According to DFT (r2SCAN), an interstitial N atom in Sr3LaAl8 (R3m, rhombohedral) has a N binding energy (one added atom) of 1.01 eV, a change in cell volume induced by one extra nitrogen atom of 11.5 Å^3 and a change in the cell's net magnetic moment due to a single nitrogen interstitial of 0.00 μB.

At the DFT (r2SCAN) level, an interstitial N atom in Sc3Si2 (P4/mbm, tetragonal) shows a N binding energy (one added atom) of 3.40 eV, a change in cell volume induced by one extra nitrogen atom of 0.7 Å^3 and a change in the cell's net magnetic moment due to a single nitrogen interstitial of -1.19 μB.